Simulation summary

Sr2Ca2S3O (Imm2)
functional: r2SCAN
mean electron mass: 0.45 electron masses

BaPbSr2Hf2S8 (Amm2)
functional: HISS
remark: doubtful
mean electron mass: 0.28 electron masses